Simulation summary

Formula; Space group; Case; Theory; Remark; Result
W; Pm-3n, #223; Br diffusing interstitially, highest-lying saddle configuration for diffusion in 3D, bromine neighboured by 5 W, host tungsten dislodged from lattice sites; r2SCAN meta-GGA; -; "net Bader charge of bromine -0.83 e; Bader atomic volume of bromine 14.9 Å^3"
hydroxylated (001) surface of monoclinic HfO₂ with 7.6 bridging OH groups per nm²; -; "Br atom (bonded to Hf of the surface; accepting 3 H bonds from O) of reacted HBr (split into Br (on Hf) and H (on O)), θ = 0.95 nm⁻²"; r²SCAN on r²SCAN+rVV10 geometries; other products may be lower; "net Bader charge of the bromine atom in the ground state -0.70 e; atoms-in-molecules (AIM) charge on Br with the core vacancy present and its charge counted 0.06 e; number of electrons gained by the adsorbate on core-hole formation from Bader analysis, which overestimates the charge transfer 0.23"